Calculated properties

Task: estimate the r²SCAN result for the (11-20) face of scandium monoselenide (#187) (slab thickness = 12.6 Å).
Answer: DOS within ~0.2 eV of EF 0.758 states/eV per atom

Task: estimate the LDA result for S1 Se1 Sn1 (#49) (remark: doubtful: it includes the strain energy of another functional's geometry).
Answer: ΔHf -0.24 eV/atom

Q: What does r²SCAN give for the (100) surface of AgGaS2 (Pmn21) (3.9 Å film)?
A: The conduction band minimum below the vacuum level is 3.37 eV.

Task: estimate the SCAN+rVV10 result for BaTa2As2O11 (R-3m).
Answer: theoretical largest energy gap near the Fermi level 3.217 eV and theoretical energy separation between the highest filled and lowest empty states 3.217 eV

Task: estimate the HSE06 result for a neutral Si vacancy defect in calcium silicofluoride (#225) (32-site supercell) (remark: doubtful: the run may have ended in a false, metastable or unconverged electronic or spin state).
Answer: theoretical largest energy gap near the Fermi level 6.031 eV and theoretical energy separation between the highest filled and lowest empty states 1.174 eV

Q: What does PBEsol give for Ag1 Au1 F6 (#148)?
A: The strong-absorption onset (α = 10 μm⁻¹) is 0.533 eV, the real part of the complex refractive index at 589 nm is 1.068 and the real part of the complex refractive index at 193 nm is 1.005.

Q: What does BEEF-vdW give for a Ge atom occupying an Al lattice site (9-fold site) in Al5 La3 Ni1 (#157) (site fraction 1/15) (remark: doubtful: it includes the strain energy of another functional's geometry)?
A: The substitutional energy is -0.90 eV.

Q: What does MACE-MPA-0 (machine-learned potential) give for Ti substituting for V in A15 V3Sn (Pm-3n) (1 in 24)?
A: The substitutional energy is -0.45 eV.

Task: estimate the HSE06+D3(BJ) result for a Te atom occupying a S lattice site in CdI2-type silicon(IV) sulfide (site fraction 1/48).
Answer: substitutional energy 1.83 eV

Task: estimate the rev-vdW-DF2 result for a Cd atom occupying a Zn lattice site (site 2 of 3) in zinc orthosilicate-V (site fraction 1/8) (remark: doubtful: it includes the strain energy of another functional's geometry).
Answer: substitutional energy 1.04 eV

Task: estimate the r2SCAN+rVV10 result for a neutral Ge vacancy defect (8-fold site) in Ge3 O2 Sc4 Y2 (#139) (33 atoms per supercell, pure elements as reference).
Answer: formation energy 4.16 eV

Q: What does optB88-vdW give for the (0001) face of Co4 Fe1 (#166) (slab thickness = 8.0 Å) (remark: doubtful: it includes the strain energy of another functional's geometry)?
A: The surface energy σ is 2.98 J/m2.

Task: estimate the GW (G₀W₀@r2SCAN) result for sinoite (disilicon dinitride oxide).
Answer: theoretical largest energy gap near the Fermi level 7.366 eV and theoretical energy separation between the highest filled and lowest empty states 7.366 eV

Q: What does HSE06 give for Ca1 In6 Pd6 (#71)?
A: The ΔHf is -0.69 eV/atom.

Q: What does HSE06 give for an Ag atom occupying a vanadium lattice site in Mg2 O4 V1 (#227) (site fraction 1/4) (remark: doubtful)?
A: The substitutional energy is 8.82 eV.

Task: estimate the MS1 result for a Sb atom occupying a Te lattice site (next to 3 Ta) in Hf2 S4 Ta1 Te2 (#156) (site fraction 1/8) (remark: doubtful: it includes the strain energy of another functional's geometry).
Answer: substitutional energy 0.82 eV